Ba2Cu3O4Br2 (I4/mmm)
functional: r²SCAN+rVV10
density: 5.15 g/cm³
energy above competing phases: 8 meV/atom
cohesive energy: 4.52 eV/atom

CsAu₂Sb (R3̄m)
functional: DFT-r2SCAN
density: 6.15 g/cm³
cohesive energy: 2.86 eV/atom

RaHgPb (P6₃mc)
functional: DFT-r2SCAN
density: 9.27 g/cm³
energy above competing phases: -10 meV/atom
cohesive energy: 2.15 eV/atom
states at Fermi level: 0.07 per eV per atom

RbLuMg₂Se₄ (R3̄m)
functional: r²SCAN+rVV10
density: 4.69 g/cm³
cohesive energy: 4.16 eV/atom